formula; case; functional; remark; shortest bond length Si-Si [Å]; longest bond length Si-Si [Å]; bond length Si-Co (to the adsorbate) [Å]
bare Si(100) p(2×2) surface with tilted dimers; "surface Si atom (bonded to 3 Si, and to Co of the adsorbate; 0.2 Å below the adsorbate-free surface's top heavy atom) beside intact adsorbed CoCp(CO)2, adsorbate coverage of 0.85 per nm²"; r2SCAN+rVV10; partly dissociated, with a bond stretched by over 18%; 2.36; 2.37; 2.32